Computed values

crystal  space group  case  method  density of electronic states g(E) within roughly 0.2 eV on either side of the Fermi level [states/eV per atom]  strain-induced change in total energy [meV per atom]  stress along the uniaxial loading direction (positive for tension) [GPa]
FeB-type TiSi  Pnma  -0.75% [001] uniaxial strain  AM05  0.288  0.740  -2.274